Computed values

* CH₂NH₂* on NiSi(010) (Ni/Si termination, cell with b < a < c): r2SCAN+rVV10//rev-vdW-DF2 (remark: the same calculation in rev-vdW-DF2 missed its lab check) formation energy relative to CH₄(g), NH₃(g) and H₂(g) -0.48 eV